[HSE06 ΔSCF on r2SCAN+rVV10 geometries] amorphous SiO2 with 4.1 Si-CH3 per nm², C atom (bonded to H, C and N; one of 2 alike) of intact adsorbed 1,3-dimethylimidazol-2-ylidene, coverage 0.69 per nm² (remark: not checked against measurements; one small patch, and a learned potential made the glass): core-level C 1s binding-energy shift (relative to C bonded to H, C and N in gaseous IMe) = 0.52 eV